Calculated properties

LDA predicts that a 2D slab of cupric oxide has a density of states within about 0.2 eV of the Fermi energy of 0.664 states/eV per atom.

PET-OMat-S (machine-learned potential) gives SnC₇ (space group Cm, #8) a formation energy of 0.69 eV atom⁻¹.

PBE predicts that BaSrF₂Cl₂ (space group Imma, #74) (-1% uniaxial strain along [010]) has a cell volume per atom of 22.2 Å3/atom.

PBEsol predicts that MnFe₂Ni₃ (space group Pmmm, #47) (+1.5% biaxial strain in the (100) plane, other dimensions held) has an average distance from each atom to its closest neighbor of 2.448 angstrom, a d_min(Mn–first shell) of 2.450 angstrom and a largest Mn–ligand distance in the first coordination shell of 2.520 angstrom.

PBEsol predicts that ZrWGe (space group Ima2) (on the lattice of ZrWSi) has a density of states within about 0.2 eV of the Fermi energy of 0.530 states/eV per atom.

HSE06 gives RuFeS₄ (space group P2/m, #10) (+0.5% biaxial strain in the (010) plane) a calculated band gap E_g of 1.85 eV.

PBE gives FeCoPtNi (space group Pmmm, #47) (+1.5% biaxial strain in the (001) plane) a largest Ni–ligand distance in the first coordination shell of 2.622 angstrom and an out-of-plane strain normal to (001) of -1.474 %.

PBE predicts that MoReSe₄ (space group Cm, #8) (on the lattice of MoReTe4) has a density of states within about 0.2 eV of the Fermi energy of 0.529 states/eV per atom and a max. atomic spin moment m_s of 0.000 μ_B.